crystal & case & method & remark & result \\
\hline
α-cristobalite SiO2(101) with 4.9 NH2 per nm² & etch step (*O)3SiF + HCl(g) → (*O)2SiClF + *OH (HCl breaking the Si-O back bond), 1.63 nm² cell & rev-vdW-DF2//r2SCAN+rVV10 & r2SCAN+rVV10 missed its lab check on barriers; the surface is metastable, as it has a lower form & transition state energy ETS referenced to the free reactants 0.99 eV; reverse barrier 0.32 eV \\
hydroxylated rutile SnO2(110) with 4.7 terminal OH and 4.7 bridging OH per nm² & reaction O-H* + ZnEt2 → O-ZnEt* + C2H6 (first ligand exchange), 1.29 nm² cell & rev-vdW-DF2//r2SCAN+rVV10 & r2SCAN+rVV10 missed its lab check on barriers; sensitive to the slab's thickness; the path was followed in a higher electronic state & relative energy of the transition state (zero = separated reactants) -0.10 eV; reverse reaction barrier relative to the adsorbed product state 1.40 eV \\
Si36F8O68 model of FSG (SiOF) containing 7 atom % F & reaction Si-F + H2S → Si-SH + HF of one molecule with one Si-F bond, at one 1.58 Å bond picked for a low transition state and for a low product, with the attacked Si bonded to 1 F and 3 O, and the leaving F to 1 Si & PBE0-D3(BJ) on r2SCAN+rVV10 geometries & barely checked against measurements; the glass is a bond-switching model; probably about 0.2 eV too low, to judge by coupled cluster on molecules & E(TS) − E(free molecule) − E(empty glass) 1.52 eV; Ea (from the molecule's lowest state next to the bond) 1.94 eV \\
amorphous TiSi2O6 & reaction Ti-O + NH3 → Ti-NH2 + H-O of one molecule with one Ti-O bond, at one 1.93 Å bond picked as typical, with the attacked Ti bonded to 5 O, and the leaving O to 3 Ti at angles of 92° and 128° to the bond & r2SCAN on r2SCAN+rVV10 geometries & barely checked against measurements; a learned potential made the glass; other bonds change too; probably about 0.2 eV too low, to judge by coupled cluster on molecules; the search is unsure in glasses with a metal & E(TS) − E(free molecule) − E(empty glass) 1.22 eV \\
a-Al2SiO5 & reaction Al-O + HBr → Al-Br + H-O of one molecule with one Al-O bond, at one 1.92 Å bond picked for a low transition state and for a low product, with the attacked Al bonded to 5 O, and the leaving O to 3 Al at angles of 124° and 127° to the bond & rev-vdW-DF2 on r2SCAN+rVV10 geometries & barely checked against measurements; a learned potential made the glass; probably about 0.2 eV too low, to judge by coupled cluster on molecules; the search is unsure in glasses with a metal & E(TS) − E(free molecule) − E(empty glass) -0.11 eV; Ea (from the molecule's lowest state next to the bond) 0.42 eV \\
a-GeSe2 & reaction Se-Se + HBr → Se-Br + H-Se of one molecule with one Se-Se bond, at one 2.36 Å bond picked as typical, with the attacked Se bonded to 1 Ge and 1 Se, and the leaving Se to 1 Se and 1 Ge at an angle of 101° to the bond & rev-vdW-DF2 on r2SCAN+rVV10 geometries & barely checked against measurements; a learned potential made the glass; other bonds change too; probably about 0.2 eV too low, to judge by coupled cluster on molecules & E(TS) − E(free molecule) − E(empty glass) 0.75 eV; Ea (from the molecule's lowest state next to the bond) 1.03 eV \\
organosilicate glass (SiCOH) with 25% of its bridges as Si-CH2-Si (Si32C16O48H32 model) & reaction Si-C + H2S → Si-SH + H-C of one molecule with one Si-C bond, at one 1.85 Å bond picked for a low transition state, with the attacked Si bonded to 2 O and 2 C, and the leaving C to 2 H and 2 Si at angles of 106°, 111° and 114° to the bond & r2SCAN on r2SCAN+rVV10 geometries & barely checked against measurements; the glass is a bond-switching model; probably about 0.2 eV too low, to judge by coupled cluster on molecules & E(TS) − E(free molecule) − E(empty glass) 2.06 eV; Ea (from the molecule's lowest state next to the bond) 2.36 eV \\
amorphous Si28B24N54C8H10 cell representing SiBCN with 8 at.% H & reaction Si-C + CH3OH → Si-OCH3 + H-C of one molecule with one Si-C bond, lowest found in a search over such bonds & PBE0-D3(BJ) on r2SCAN+rVV10 geometries & barely checked against measurements; the glass is a bond-switching model; this glass's gap and easiest reactions may be those of defects; probably about 0.2 eV too low, to judge by coupled cluster on molecules; the molecule may have easier ways to react; the attacked bond doesn't fully break & E(TS) − E(free molecule) − E(empty glass) 0.07 eV \\
OSG network (SiCOH) of composition Si30C10O55H30 with a third as many CH3 groups as silicon atoms & reaction Si-O + H2S → Si-SH + H-O of one molecule with one Si-O bond, at one 1.63 Å bond picked for a low product, with the attacked Si bonded to 3 O and 1 C, and the leaving O to 2 Si at an angle of 151° to the bond & rev-vdW-DF2 on r2SCAN+rVV10 geometries & barely checked against measurements; the glass is a bond-switching model; probably about 0.2 eV too low, to judge by coupled cluster on molecules & E(TS) − E(free molecule) − E(empty glass) 1.51 eV; Ea (from the molecule's lowest state next to the bond) 1.42 eV \\
hydroxylated (010) surface of β-Ga2O3 with terminal and bridging OH densities of 5.8 and 5.8 nm⁻², respectively & reaction O-H* + WF6 → O-WF5* + HF (first ligand exchange), 1.37 nm² cell & r2SCAN+rVV10 & this method missed its lab check on barriers; a higher saddle may lie on the way; a lower path may exist & relative energy of the transition state (zero = separated reactants) -0.52 eV; backward barrier from an intermediate 0.75 eV; Ea,overall incl. desorption (largest energy increase from any state to a later one) 0.78 eV \\
clean InN(0001)-2×2 with In adatoms & reaction CH4(g) → CH3* + H* (dissociative adsorption; CH3 goes to the In rest atom and H to the In adatom) at an adatom and the nearest rest atom (bare In and bare In), 1.30 nm² cell & r2SCAN+rVV10 & this method missed its lab check on barriers; the path was followed in a higher electronic state & relative energy of the transition state (zero = separated reactants) 1.43 eV \\
a-As2Se3 & reaction As-Se + NH3 → As-NH2 + H-Se of one molecule with one As-Se bond, lowest found in a search over such bonds & rev-vdW-DF2 on r2SCAN+rVV10 geometries & barely checked against measurements; a learned potential made the glass; probably about 0.2 eV too low, to judge by coupled cluster on molecules & E(TS) − E(free molecule) − E(empty glass) 0.82 eV \\
a-ZrO2 & reaction Zr-O + H2S → Zr-SH + H-O of one molecule with one Zr-O bond, at one 2.23 Å bond picked for a low transition state, with the attacked Zr bonded to 6 O, and the leaving O to 4 Zr at angles of 96°, 100° and 121° to the bond & r2SCAN on r2SCAN+rVV10 geometries & barely checked against measurements; a learned potential made the glass; other bonds change too; probably about 0.2 eV too low, to judge by coupled cluster on molecules; the search is unsure in glasses with a metal; the attacked bond doesn't fully break & E(TS) − E(free molecule) − E(empty glass) 1.50 eV \\
(-111)-oriented β-ZrF4 surface & ligand transfer F* + In(CH3)3 → CH3* + InF(CH3)2, which hands CH3 to a top Zr atom (originally bonded to 6 F), 1.80 nm² cell & HSE06-D3(BJ)//r2SCAN+rVV10 & r2SCAN+rVV10 missed its lab check on barriers; a higher saddle may lie on the way; a lower path may exist; the barrier may be largely the molecule's release from another site; the saddle may be that of another motion & apparent activation barrier relative to the separated reactants -0.26 eV; activation energy of the reverse reaction, measured from the adsorbed products 0.64 eV; Ea,overall (largest rise from any state to a later one, incl. desorption) 2.06 eV \\
a-Al3O3N & reaction Al-O + H2 → Al-H + H-O of one molecule with one Al-O bond, at one 1.74 Å bond picked for a low transition state, with the attacked Al bonded to 3 O and 1 N, and the leaving O to 3 Al at angles of 117° and 126° to the bond & PBE0-D3(BJ) on r2SCAN+rVV10 geometries & barely checked against measurements; a learned potential made the glass; probably about 0.2 eV too low, to judge by coupled cluster on molecules; the search is unsure in glasses with a metal; the attacked bond doesn't fully break & E(TS) − E(free molecule) − E(empty glass) 1.18 eV; Ea (from the molecule's lowest state next to the bond) 0.70 eV \\
a-GeS2 & reaction S-S + CH3OH → S-OCH3 + H-S of one molecule with one S-S bond, mean over 3 typical bonds & PBE0-D3(BJ) on r2SCAN+rVV10 geometries & barely checked against measurements; a learned potential made the glass; probably about 0.2 eV too low, to judge by coupled cluster on molecules & E(TS) − E(free molecule) − E(empty glass) 2.80 eV; Ea (from the molecule's lowest state next to the bond) 3.15 eV \\